DFT results

At the r2SCAN level, Ti4NbCN4 in I4/mmm shows an average volume per atom of 10 Å³/atom.
According to r2SCAN, the (100) surface of CdZn4S3Se2 in I-4m2 (3.9 Å film) has a calculated bandgap of 2.5 eV.
At the optPBE-vdW level, an intermetallic Ta3Mo(100) slab in Pmma (9.2 Å thick film) shows a density of states N(E) averaged over approximately EF ± 0.2 eV of 1.068 states/eV per atom.
At the GAM level, Si substituting for Ge in GeBiTe3 in P-1 (1 in 6) (remark: doubtful: it includes the strain energy of another functional's geometry) shows a ΔE_sub of 0.6 eV.
According to r2SCAN, ScIr6Si4 (scandium iridium silicide) in P-6m2 has a density of states N(E) averaged over approximately EF ± 0.4 eV of 0.319 states/eV per atom.
At the HSE06 level, an Ag2CdGeSe3Te(010) slab in Cm (8.4 Å thick film) shows an EA of 4.3 eV.
According to PBEsol, intermetallic EuGa in C2/m has a wavenumber of the lowest-lying optical phonon at the Brillouin zone centre (negative if imaginary) of 40.45 cm-1.
At the r2SCAN level, TiWO4 (titanium tungsten oxide) in C2/m shows an average distance from Ti to its 6 nearest neighbors of 2.035 Å.
At the HSE12 level, neutral antisite Cd on the Pb sublattice in Pb2CdSe2Te in P-3m1 (24-atom supercell) shows a calculated largest spacing between adjacent energy levels near the Fermi level of 0.948 eV and a calculated ε(lowest unoccupied) − ε(highest occupied) of 0.948 eV.
At the MACE-MPA-0 (machine-learned potential) level, C substituting for O (5-fold site) in KBa3Ru2O9 (potassium barium ruthenium oxide) in P-3m1 (1 out of 18) (remark: not the ground state) shows a ΔE_sub of 4.8 eV.
According to PBEsol, the (10-10) surface of Rb2LiCrI6 in P-3m1 (13.6 Å film) has a γ_surf of 0.1 J m⁻².
At the r2SCAN+D3(BJ)-ATM level, intermetallic Sr6Y3CdAg5 in Pmc21 (pair arrangement: intermediate) shows a density of states N(E) averaged over approximately EF ± 0.4 eV of 0.864 states/eV per atom.
At the PBEsol level, a thin film exposing the (001) face of intermetallic Ca3InGa (t_film ≈ 8 Å, surface ∥ parent {110}_tet, Ba replacing the outermost Ca) shows a WF of 2.4 eV.
According to BEEF-vdW, a Sc6Ge2PTe3(010) slab in C2/m (17.7 Å thick film) (remark: doubtful: it includes the strain energy of another functional's geometry) has a γ_surf of 1.1 J m⁻².
At the HSEsol level, a (100) slab of Ag2CuSnSe4 (silver copper tin selenide) in I-4 (11.7 Å thick film) shows an IP of 5.5 eV.
At the r2SCAN+SOC level, an intermetallic V7Rh(100) slab in I4/mmm (6.3 Å thick film) (remark: doubtful: it includes the strain energy of another functional's geometry) shows a γ_surf of 2.9 J m⁻².
According to SevenNet-l3i5 (machine-learned potential), Br substituting for O (6-fold site) in T′-La2CuO4 in I4/mmm (1 in 20) has a ΔE_sub of 2.0 eV.
At the mBEEF level, intermetallic Ru4RhAl5 in P4/mmm (remark: doubtful: it includes the strain energy of another functional's geometry) shows a ΔHf of -0.9 eV atom⁻¹.
At the rMS-RPBEl level, neutral antisite Cl on the Ni sublattice in Fr2NiCl6 (francium nickel chloride) in Fm-3m (36-atom supercell) shows a calculated largest spacing between adjacent energy levels near the Fermi level of 0.929 eV and a calculated ε(lowest unoccupied) − ε(highest occupied) of 0.000 eV.
According to vdW-DF-cx, an intermetallic Sc5Ir4In(101) slab in P4/mmm (9.2 Å thick film) has a calculated bandgap of 0.0 eV.
At the HSE06 level, Ti2GaC (titanium gallium carbide) in R3m shows a density of states N(E) averaged over approximately EF ± 0.2 eV of 0.224 states/eV per atom and an average vF of 6.098 10⁵ m/s.
At the v2-sregTM level, intermetallic Mn2Pt2Ni7 in C2/m shows a calculated bandgap of 0.0 eV.
According to r2SCAN, a neutral La vacancy in MgLa2GeO6 in R-3 (30-atom supercell) has a mean radial shift ⟨Δr⟩ of the defect's first neighbours (negative if inward) of 0.148 Å and a maximum displacement of a host atom from its unrelaxed position of 0.151 Å.
At the r2SCAN level, LaY5N6 (lanthanum yttrium nitride) in C2/m (remark: doubtful) shows an average electron effective mass of 0.21 m₀.